First-principles data

ScAu₂AgGa₂(112̄0) surface in P3̄m1, film 8.9 angstroms in thickness by SOGGA → vacuum work function 4.36 eV